{"formula": "SiC (4H polytype, (0001) surface, each top Si singly H-terminated)", "case": "etch step (*C)3SiH + H2O(g) → (*C)2SiH(OH) + *CH (H2O breaking the Si-C back bond), supercell cross-section 0.98 nm²", "xc": "HSE06-D3(BJ)//r2SCAN+rVV10 with a ωB97M-V cluster correction", "remark": "not checked against measurements; on the hexagonally stacked one of this polytype's two terraces", "binding energy of the reactant to the surface (negative if bound) [eV]": -0.10, "energy of reaction (infinitely separated reactants to product) [eV]": 0.93}
{"formula": "wurtzite GaN", "sg": "P63mc", "case": "Li on Ga's site next to interstitial H, net spin 2 μB at charge +1 and 1 μB at charge 0", "xc": "HISS", "remark": "such values missed their lab check", "structural relaxation energy of the q = +1 state from the atomic positions of the q = 0 state [eV]": 0.75, "Huang-Rhys parameter for charge state +1, from the relaxed geometry of charge state 0": 19, "effective harmonic phonon energy of the q = +1 potential energy curve in the +1/0 configuration coordinate diagram [meV]": 36, "structural relaxation energy of the q = 0 state from the atomic positions of the q = +1 state [eV]": 0.85, "Huang-Rhys parameter for charge state 0, from the relaxed geometry of charge state +1": 20, "effective harmonic phonon energy of the q = 0 potential energy curve in the +1/0 configuration coordinate diagram [meV]": 39}
{"formula": "LuAg₂", "sg": "I4/mmm, tetragonal", "case": "at the r2SCAN equilibrium geometry", "xc": "r2SCAN + spin-orbit coupling + Boltzmann transport with a constant mean free path", "remark": "not checked against measurements", "orbital magnetoresistance with the field perpendicular to the current (three-axis average, field × mean free path = 100 T nm) [%]": 0.78, "orbital magnetoresistance with the field perpendicular to the current (three-axis average, field × mean free path = 1000 T nm) [%]": 20, "longitudinal orbital MR ratio [ρ(B) − ρ(0)]/ρ(0) at Bℓ = 100 T nm, three-axis mean [%]": 0.28, "longitudinal orbital MR ratio [ρ(B) − ρ(0)]/ρ(0) at Bℓ = 1000 T nm, three-axis mean [%]": 11}
{"formula": "amorphous In-Ga-Zn-O (In:Ga:Zn = 1:2:1)", "case": "O atom (bonded to 2 In and 1 Zn at 1.92 to 2.10 Å), undefected host, quenched structure no. 4", "xc": "HSE06 on r2SCAN geometries", "remark": "such values missed their lab check; a learned potential made the glass", "C_Q (e²qQ/h) of ¹⁷O [MHz]": 5.86}
{"formula": "amorphous In-Ga-Zn-O (In:Ga:Zn = 10:1:1)", "case": "O atom (bonded to 4 In at 2.10 to 2.45 Å), undefected host, quenched structure no. 4", "xc": "HSE06 on r2SCAN geometries", "remark": "such values missed their lab check; a learned potential made the glass", "C_Q (e²qQ/h) of ¹⁷O [MHz]": 2.66}
{"formula": "C solute at the Σ7(213̄0)[0001] STGB in hcp Ru", "case": "0.61 nm² per solute atom", "xc": "RPBE", "remark": "the same calculation in r2SCAN missed its lab check", "ΔE_seg for the lowest-energy segregation site, bulk Ru interstitial reference (negative = attractive) [eV]": -1.13}
{"formula": "amorphous WO₃ with 4.1 × 10¹⁴ OH/cm² (model of W native oxide)", "case": "reaction MoO2(acac)2 → MoO2(acac)* + acac* (MoO2(acac)2 = bis(acetylacetonato)dioxomolybdenum), simulation cell cross-section 1.46 nm²", "xc": "r2SCAN+rVV10", "remark": "not checked against measurements; one patch of a glass that a learned potential made", "final-state energy with products adsorbed, relative to reactants at infinite separation [eV]": -2.06}
{"formula": "Sc in place of Al paired with O in place of N at the 180° domain wall on (10-10) in wurtzite AlN", "case": "the zigzag inversion boundary IDB*, charge +1, defect at (0.333, 0.667, 0) and (0.333, 0.667, 0.5) of the non-polar parent's cell, one defect per 93 Å² of wall", "xc": "r2SCAN on r2SCAN+rVV10 geometries", "remark": "not checked against measurements; uncorrected for its images' field, which can attract the wall", "Eb to the domain wall (positive if attractive) [eV]": 0.130, "magnitude of ΔE between the domains on either side of the wall [eV]": 0.291}
{"formula": "pristine Cu(111)", "case": "reaction C6H6N* + H2O → aniline + OH* at a full inhibitor layer of aniline (bound by aniline → C6H6N* + ½ H2; 5.4 per nm²), at a gas pressure of 10 Pa, in a 1.48 nm² simulation cell", "xc": "transition-state theory on rev-vdW-DF2//r2SCAN+rVV10", "remark": "r2SCAN+rVV10 missed its lab check on layers' densities and losses; the loss may only thin the layer; the reference surface relaxed to a lower form", "log10 of the site-normalized net reaction rate in s⁻¹ at 150 °C, with competing channels neglected": -1.9, "log10 of the site-normalized net reaction rate in s⁻¹ at 250 °C, with competing channels neglected": -1.4, "log10 of the site-normalized net reaction rate in s⁻¹ at 350 °C, with competing channels neglected": -1.0, "log10 of the site-normalized net reaction rate in s⁻¹ at 450 °C, with competing channels neglected": -0.8}
{"formula": "Re (hcp) bicrystal with a (303̄2) symmetric tilt boundary, rotation axis [12̄10]", "xc": "PBEsol", "remark": "the same calculation in r2SCAN missed its lab check", "grain-boundary energy, γGB [J m-2]": 1.413}
{"formula": "the aqueous half-reaction [WO(OH)2(H2O)3]⁺ + e⁻ ⇌ [W(OH)4(H2O)2]", "xc": "ωB97M-V/C-PCM//B3LYP-D4 with no outer waters and a literature proton hydration energy", "remark": "the same calculation in ωB97M-V/SMD missed its lab check", "standard half-cell reduction potential versus SHE [V]": -0.51}
{"formula": "a-Ga-Zn-O (cation ratio Ga:Zn = 1:1)", "case": "Ga atom (neighbours O at 1.83, 1.87, 1.89 and 1.91 Å; nearest metal Ga at 3.08 Å; 4.4 Å from the defect) at an O vacancy holding one H (charge 0; as H on metal; the missing O was bonded to 1 Ga and 3 Zn; nearest metals Zn at 1.7 Å, Zn at 2.0 Å, Ga at 2.2 Å, Zn at 2.7 Å and Ga at 3.3 Å)", "xc": "r2SCAN", "remark": "not checked against measurements; a learned potential made the glass; this method's Ga and In couplings were 30 to 70% too small in two measured radicals; the isotropic part lacks core polarization; this form is never the stable one in HSE06", "isotropic hyperfine coupling a_iso of gallium-69 [MHz]": 35.5, "gallium-69 principal hyperfine value of least magnitude [MHz]": 34.6, "⁶⁹Ga hyperfine coupling Ayy (intermediate-magnitude principal value) [MHz]": 34.9, "largest-magnitude ⁶⁹Ga A-tensor principal component [MHz]": 37.0}